MoGeSi (I4mm) by PBEsol -> heat of formation -0.40 eV per atom
tetragonal CuTiZr₂ (#123) by WC -> heat of formation -0.07 eV per atom
HfZr3Ag8 (Immm) by r²SCAN -> heat of formation -0.03 eV per atom
monoclinic Pt₃Ti₂ (#12) by r²SCAN -> heat of formation -0.98 eV per atom
trigonal Cl₆CsSnTl (#149) by PBEsol -> heat of formation -1.16 eV per atom
Ba2SrAg (P4/mmm) by r²SCAN -> heat of formation -0.13 eV per atom
tetragonal Al₄BaZn₃ (#123) by PET-MAD-S 1.6 (machine-learned potential) -> heat of formation -0.19 eV per atom
rhombohedral K₄SeTe (#166) by r²SCAN -> heat of formation -1.25 eV per atom